Ta2CrZn (P4/mmm) | r2SCAN | Θ_D (elastic) 322.5 K
PbZnS2 (I-42d) | r2SCAN | reciprocal of the direction-averaged inverse hole effective mass 0.860 m0